Simulation summary

V_O + 2 H near the a-ZrO2/a-SiO2 interface, 0.3 Å into the amorphous ZrO2 from interface 1; TASK (remark: one site in one model; the glass itself may hold the carrier; the same calculation in HSE06 missed its lab check); transition level above valence band of amorphous ZrO2 (0/-2) 4.11 eV